Computed values

| formula | case | theory | remark | result |
|---|---|---|---|---|
| OH⁻-induced Ge–Ge cleavage of Ge(GeH₃)(OH)₂-GeH₃ in water (cluster model for Ge) | cluster-continuum, 1 added explicit waters, etchant at 1 M, addition–elimination via an adduct | ωB97M-V/SMD//B3LYP-D4 | this method missed its lab check; with so few waters the separated reactants lie too high, so the etchant seems too reactive | ΔE_elec of the reactant complex vs. separated reactants -53.8 kJ/mol; electronic energy change from the isolated reactants to the first TS (germanium–oxygen bond formation and hydrogen transfer) -29.6 kJ/mol; electronic energy ΔE of the first intermediate (an adduct) with the separated reactants as zero -50.3 kJ/mol; ΔE‡_elec (separated reactants → TS2, Ge–Ge bond rupture) -20.7 kJ/mol; Eel(INT2, bond cleaved, new group on the center) − Eel(separated reactants) -33.2 kJ/mol; TS3 electronic energy (H transfer, vs. free reactants) 13.3 kJ/mol |
| Ge(GeH₃)(OH)₂-GeH₃ + HF reaction in water (Ge-Ge cleavage, Ge cluster model) | microsolvated by 2 additional H2O, c(etchant) = 1 mol/L, direct path without an adduct | ωB97M-V/SMD//B3LYP-D4 | this method missed its lab check | ΔE_elec of the reactant complex vs. separated reactants -37.7 kJ/mol; electronic energy of the first transition state relative to the separated reactants (Ge-F forms, Ge-Ge breaks and 2 H transfers) 87.4 kJ/mol; Eel(INT, bond broken, new group on the center) − Eel(separated reactants) 70.7 kJ/mol; relative electronic energy of TS2 (H transfer, separated reactants as zero) 71.3 kJ/mol; relative electronic energy of the product complex (separated reactants set to zero) -52.5 kJ/mol |
| breaking of the Si-O bond in a cluster model of SiO₂, Si(OH)F₂-OSiH₃, on reaction with HF in the aqueous phase | cluster-continuum, 1 added explicit waters, etchant at 1 M, addition–elimination via an adduct | ωB97M-V/SMD//B3LYP-D4 | this method missed its lab check | ΔE_elec of the reactant complex vs. separated reactants -22.0 kJ/mol; electronic energy change from the isolated reactants to the first TS (silicon–fluorine bond formation and hydrogen transfer) -10.2 kJ/mol; electronic energy ΔE of the first intermediate (an adduct) with the separated reactants as zero -17.6 kJ/mol; relative electronic energy of TS2 (H transfer, separated reactants as zero) -12.3 kJ/mol; electronic energy of the addition intermediate Int2 relative to the separated-reactant asymptote -40.8 kJ/mol; electronic energy of TS3 (2 H transfers) relative to the separated reactants -6.4 kJ/mol |
| OH⁻-mediated Sn–O bond scission in the SnO₂ model cluster SnF₃-OSn(OH)₃ in water | 1 M etchant, +3 explicit H2O, hydrolytic cleavage | ωB97M-V/SMD//B3LYP-D4 | this method missed its lab check; includes the metal's uptake of water; the metal may hold too few waters; forms with a further bridge, which can be much lower, were left out | ΔE_elec of the reactant complex vs. separated reactants -341.8 kJ/mol; transition-state electronic energy for Sn–O bond cleavage relative to separated reactants -274.6 kJ/mol; relative electronic energy of the product complex (separated reactants set to zero) -301.3 kJ/mol |
| breaking of the Ti-O bond in a cluster model of TiO₂, Ti(OH)₃-OTi(OH)₃, on reaction with H₃PO₄ in the aqueous phase | 4 additional explicit water molecules, 1 M etchant, pathway in which the metal first binds the incoming group | ωB97M-V/SMD//B3LYP-D4 | this method missed its lab check; includes the metal's uptake of water; the metal may hold too few waters; forms with a further bridge, which can be much lower, were left out | ΔE_elec of the reactant complex vs. separated reactants -116.7 kJ/mol; electronic energy of transition state 1 (titanium–oxygen bond formation) referenced to the infinitely separated reactants -110.2 kJ/mol; electronic energy of the uncleaved intermediate with a new non-water group attached to the metal, relative to the sum of the isolated reactant energies -143.8 kJ/mol; Eel(TS2, Ti–O cleavage) − Eel(separated reactants) -95.0 kJ/mol; relative electronic energy of the product complex (separated reactants set to zero) -94.3 kJ/mol |
| Si-Ge bond oxidation in SiGe (modeled as a Si(OH)₃-Ge(GeH₃)₃ cluster) by peracetic acid (PAA) in aqueous solution | explicit solvation by 3 extra waters, 1 molar etchant, oxidation in more than one elementary step | ωB97M-V/SMD//B3LYP-D4 | this method missed its lab check | ΔE_elec of the reactant complex vs. separated reactants -52.1 kJ/mol; electronic energy change from the isolated reactants to the first TS (silicon–oxygen bond formation and hydrogen transfer) 0.4 kJ/mol; electronic energy ΔE of the first intermediate (an adduct) with the separated reactants as zero -9.6 kJ/mol; relative electronic energy of TS2 (H transfer, separated reactants as zero) -4.2 kJ/mol; electronic energy of the addition intermediate Int2 relative to the separated-reactant asymptote -31.0 kJ/mol; electronic energy of the third transition state relative to the separated reactants (Ge-O forms, Si-Ge breaks, O-O breaks and H transfer) 2.3 kJ/mol |
| the aqueous cleavage of the Al-O bond of AlCl2(H2O)-OAl(OH)2(H2O) (a cluster model of Al2O3) by OH⁻ | 3 further explicit waters, etchant at 1 mol/L, hydrolysis | ωB97M-V/SMD//B3LYP-D4 | this method missed its lab check; includes the metal's uptake of water; the metal may hold too few waters; forms with a further bridge, which can be much lower, were left out | ΔE_elec of the reactant complex vs. separated reactants -166.8 kJ/mol; transition-state electronic energy for Al–O bond cleavage relative to separated reactants -128.2 kJ/mol; relative electronic energy of the product complex (separated reactants set to zero) -156.4 kJ/mol |
| aqueous cleavage of the Si-O bond of SiH(SiH3)2-OH (a cluster model of silicon) by water (helped by H3PO4) | explicit solvation by 3 further H2O, 1 mol dm⁻³ etchant, by an associative mechanism | ωB97M-V/SMD//B3LYP-D4 | this method missed its lab check | ΔE_elec of the reactant complex vs. separated reactants -47.2 kJ/mol; electronic energy change from the isolated reactants to the first TS (silicon–oxygen bond formation and hydrogen transfer) 9.0 kJ/mol; electronic energy of INT (adduct) relative to infinitely separated reactants 0.4 kJ/mol; relative electronic energy of transition state 2 (Si-O scission and H transfer, separated reactants as zero) -6.5 kJ/mol; relative electronic energy of the product complex (separated reactants set to zero) -40.1 kJ/mol |
| HF₂⁻-mediated Si–O bond scission in the SiO₂ model cluster Si(OH)₂F-OSiH₃ in water | explicit solvation by 2 further H2O, 1 mol dm⁻³ etchant, by an associative mechanism | ωB97M-V/SMD//B3LYP-D4 | this method missed its lab check | ΔE_elec of the reactant complex vs. separated reactants -54.7 kJ/mol; electronic energy of transition state 1 (silicon–fluorine bond formation) referenced to the infinitely separated reactants -40.9 kJ/mol; electronic energy ΔE of the first intermediate (an adduct) with the separated reactants as zero -62.3 kJ/mol; electronic energy of the addition intermediate Int2 relative to the separated-reactant asymptote -41.7 kJ/mol; relative electronic energy of the product complex (separated reactants set to zero) -76.5 kJ/mol |
| aqueous-phase attack of the H₂PO₄⁻ ion that cleaves the Si–N bond of Si(NH₂)₂(OH)-NH₂ (a cluster representing silicon nitride) | explicit solvation by 3 further H2O, 1 mol dm⁻³ etchant, by an associative mechanism | ωB97M-V/SMD//B3LYP-D4 | this method missed its lab check | ΔE_elec of the reactant complex vs. separated reactants -59.5 kJ/mol; electronic energy of transition state 1 (silicon–oxygen bond formation) referenced to the infinitely separated reactants -39.7 kJ/mol; electronic energy of INT (adduct) relative to infinitely separated reactants -103.7 kJ/mol; Eel(TS2, Si–N cleavage) − Eel(separated reactants) -72.8 kJ/mol; relative electronic energy of the product complex (separated reactants set to zero) -153.5 kJ/mol |
| Ge–Si scission in SiGe by F⁻(aq) with NH₄⁺(aq) (cluster model: GeH(SiH₃)(OH)-SiH₃) | adduct-free direct pathway, 1 M etchant as a preformed complex, 3 added explicit waters | ωB97M-V/SMD//B3LYP-D4 | this method missed its lab check | ΔE_elec of the reactant complex vs. separated reactants -38.7 kJ/mol; Eel(INT, bond broken, new group on the center) − Eel(separated reactants) 75.1 kJ/mol; relative electronic energy of TS2 (H transfer, separated reactants as zero) 91.3 kJ/mol; relative electronic energy of the product complex (separated reactants set to zero) -41.4 kJ/mol |
| aqueous-phase reaction of NH₂O⁻ with the hydrogen-terminated Si10 cage that cleaves the SiF-Si bond at a corner representing the (111) surface | explicit solvation by 3 further H2O, 1 mol dm⁻³ etchant, by an associative mechanism | ωB97M-V/SMD//B3LYP-D4 | this method missed its lab check | ΔE_elec of the reactant complex vs. separated reactants -30.6 kJ/mol; electronic energy of transition state 1 (silicon–oxygen bond formation) referenced to the infinitely separated reactants -28.0 kJ/mol; electronic energy ΔE of the first intermediate (an adduct) with the separated reactants as zero -92.4 kJ/mol; electronic energy of the second transition state relative to the separated reactants (Si-O forms and Si-Si breaks) -39.2 kJ/mol; Eel(INT2, bond cleaved, new group on the center) − Eel(separated reactants) -55.9 kJ/mol; TS3 electronic energy (H transfer, vs. free reactants) -44.1 kJ/mol |
| the aqueous cleavage of the Si-N bond of Si(OH)3-NH2 (a cluster model of silicon nitride) by HF2⁻ | 2 further explicit waters, etchant at 1 mol/L, associative path | ωB97M-V/SMD//B3LYP-D4 | this method missed its lab check | ΔE_elec of the reactant complex vs. separated reactants -58.5 kJ/mol; electronic energy of transition state 1 (silicon–fluorine bond formation) referenced to the infinitely separated reactants -31.5 kJ/mol; electronic energy of INT (adduct) relative to infinitely separated reactants -102.8 kJ/mol; Eel(TS2, Si–N cleavage) − Eel(separated reactants) -78.6 kJ/mol; relative electronic energy of the product complex (separated reactants set to zero) -105.9 kJ/mol |
| breaking of the Si-Ge bond in a cluster model of SiGe, Si(GeH₃)(OH)F-GeH₃, on reaction with HF in the aqueous phase | explicit solvation by 3 further H2O, 1 mol dm⁻³ etchant, by an associative mechanism | ωB97M-V/SMD//B3LYP-D4 | this method missed its lab check | ΔE_elec of the reactant complex vs. separated reactants -36.7 kJ/mol; electronic energy ΔE of transition state 1 (2 hydrogen transfers and Si–F bond formation) referenced to the free reactants -17.8 kJ/mol; electronic energy ΔE of the first intermediate (an adduct) with the separated reactants as zero -39.3 kJ/mol; Eel(TS2, Si–Ge cleavage) − Eel(separated reactants) 7.7 kJ/mol; Eel(INT2, bond cleaved, new group on the center) − Eel(separated reactants) -4.6 kJ/mol; electronic energy of TS3 (2 H transfers) relative to the separated reactants 1.0 kJ/mol |
| HF/H₃O⁺ etching step that cleaves the Si-H bond of SiH₃-H in aqueous solution | adduct-free direct pathway, 1 M etchant as a preformed complex, 3 added explicit waters | ωB97M-V/SMD//B3LYP-D4 | this method missed its lab check | ΔE_elec of the reactant complex vs. separated reactants -11.9 kJ/mol; apparent electronic barrier ΔE‡ from the separated reactants, Si-F forms, Si-H breaks and 3 H transfers 47.8 kJ/mol; relative electronic energy of the product complex (separated reactants set to zero) -79.8 kJ/mol |
| breaking of the Al–N bond in the AlN model compound Al(OH)₂(H₂O)-NHAl(OH)₂(H₂O) by ethanoic acid under aqueous conditions | 3 additional explicit water molecules, 1 M etchant, pathway in which the metal first binds the incoming group | ωB97M-V/SMD//B3LYP-D4 | this method missed its lab check; includes the metal's uptake of water; the metal may hold too few waters; forms with a further bridge, which can be much lower, were left out | ΔE_elec of the reactant complex vs. separated reactants -105.5 kJ/mol; electronic energy change from the isolated reactants to the first TS (aluminum–oxygen bond formation and hydrogen transfer) -78.8 kJ/mol; electronic energy of the uncleaved intermediate with a new non-water group attached to the metal, relative to the sum of the isolated reactant energies -114.2 kJ/mol; relative electronic energy of the product complex (separated reactants set to zero) -162.7 kJ/mol |